DFT results

alpha-Bi₂O₃ (P2₁/c), Pb(Bi) by the study of a defect (r2SCAN, against HSE06's band edges) => defect formation energy at mid-gap under the most favorable growth conditions 0.25 eV
chalcopyrite InAgS₂ (I4̄2d), vanadium substitutional on In by the study of a defect (r2SCAN, against HSE06's band edges) => defect formation energy at mid-gap under the most favorable growth conditions 0.52 eV
Zn₂K₂O₃ (P2₁/c), Liᵢ by the study of a defect (r2SCAN, against HSE06's band edges) => defect formation energy at mid-gap under the most favorable growth conditions 0.63 eV, formation energy of the interstitial with the Fermi level at midgap, referenced to the pure element -0.84 eV
HgAg₂SiSeS₃ (Cm), Al(Si) by the study of a defect (r2SCAN, against HSE06's band edges) => defect formation energy at mid-gap under the most favorable growth conditions 0.40 eV
CdAg₂SiSe₃S (Cm), Coᵢ by the study of a defect (r2SCAN+rVV10, against HSE06's band edges) => defect formation energy at mid-gap under the most favorable growth conditions 2.04 eV, formation energy of the interstitial with the Fermi level at midgap, referenced to the pure element 1.76 eV
Zn₃TeSe₂ (Cc), Tl(Zn) by the study of a defect (r2SCAN+rVV10, against HSE06's band edges, with one trapped carrier's self-interaction removed) => defect formation energy at mid-gap under the most favorable growth conditions 1.18 eV, formation energy of the defect on its preferred site (Fermi level at midgap, most favourable chemical potentials) 1.15 eV
Al₂CaBr₈ (C2/m), Co(Al) by the study of a defect (r2SCAN+rVV10, against HSE06's band edges) => defect formation energy at mid-gap under the most favorable growth conditions 1.19 eV, formation energy of the defect on its preferred site (Fermi level at midgap, most favourable chemical potentials) 1.19 eV
TlLiSe (P4/nmm), Hᵢ by the study of a defect (r2SCAN+rVV10, against HSE06's band edges) => defect formation energy at mid-gap under the most favorable growth conditions 1.26 eV
Ga8SbAs7 (F-43m), interstitial Cl by the study of a defect (r2SCAN, against HSE06's band edges) => defect formation energy at mid-gap under the most favorable growth conditions 3.23 eV, formation energy of the interstitial with the Fermi level at midgap, referenced to the pure element 1.63 eV
SnBeP₂ (I4̄2d), Si(P) by the study of a defect (r2SCAN, against HSE06's band edges) => defect formation energy at mid-gap under the most favorable growth conditions 1.89 eV
alpha-Mo₃Bi₂O₁₂, Ca(Bi) by the study of a defect (r2SCAN, against HSE06's band edges, with one trapped carrier's self-interaction removed) => defect formation energy at mid-gap under the most favorable growth conditions 0.79 eV
PdGeS₃ (C2/m), Fe(Ge) by the study of a defect (r2SCAN+rVV10, against HSE06's band edges) => defect formation energy at mid-gap under the most favorable growth conditions 1.42 eV
ScSb₃Te₆ (R3̄m), Hg(Sb) by the study of a defect (r2SCAN+rVV10, against HSE06's band edges) => defect formation energy at mid-gap under the most favorable growth conditions 0.05 eV
ordered Ge₀.₇₅Si₀.₂₅ (P4̄m2), Ir(Si) by the study of a defect (r2SCAN, against HSE06's band edges) => defect formation energy at mid-gap under the most favorable growth conditions 2.48 eV, formation energy of the defect on its preferred site (Fermi level at midgap, most favourable chemical potentials) 2.48 eV
Y3AlO6 (Cmc21), interstitial Ag by the study of a defect (r2SCAN, against HSE06's band edges) => defect formation energy at mid-gap under the most favorable growth conditions 4.72 eV, formation energy of the interstitial with the Fermi level at midgap, referenced to the pure element 4.72 eV
antifluorite Mg₂C, Feᵢ by the study of a defect (r2SCAN, against HSE06's band edges) => defect formation energy at mid-gap under the most favorable growth conditions 3.60 eV, formation energy of the interstitial with the Fermi level at midgap, referenced to the pure element 3.60 eV
Ta₆BaK₄Si₄O₂₆ (Amm2), Fe(Si) by the study of a defect (r2SCAN, against HSE06's band edges) => defect formation energy at mid-gap under the most favorable growth conditions 1.10 eV
zinc-blende InAs (F-43m), interstitial H by the study of a defect (r2SCAN+rVV10, against HSE06's band edges) => defect formation energy at mid-gap under the most favorable growth conditions 1.42 eV
scheelite-type VScO₄ (I4₁/a), Cu(Sc) by the study of a defect (r2SCAN, against HSE06's band edges) => defect formation energy at mid-gap under the most favorable growth conditions 1.76 eV
α-Al₄SiC₄, Cuᵢ by the study of a defect (r2SCAN, against HSE06's band edges, with one trapped carrier's self-interaction removed) => defect formation energy at mid-gap under the most favorable growth conditions 2.87 eV, formation energy of the interstitial with the Fermi level at midgap, referenced to the pure element 2.71 eV
Ag₃AsSe₄ (Pmn2₁), Pd(Ag) by the study of a defect (r2SCAN+rVV10, against HSE06's band edges) => defect formation energy at mid-gap under the most favorable growth conditions 0.90 eV
bromellite (BeO), Hᵢ by the study of a defect (r2SCAN, against HSE06's band edges) => defect formation energy at mid-gap under the most favorable growth conditions 3.98 eV
α-Ga4GeO8 (C2/m), Cr on Ge's site by the study of a defect (r2SCAN, against HSE06's band edges) => defect formation energy at mid-gap under the most favorable growth conditions 0.27 eV
In₂ZnAg₂S₅ (Cm), Cᵢ by the study of a defect (r2SCAN, against HSE06's band edges) => defect formation energy at mid-gap under the most favorable growth conditions 3.85 eV, formation energy of the interstitial with the Fermi level at midgap, referenced to the pure element 3.85 eV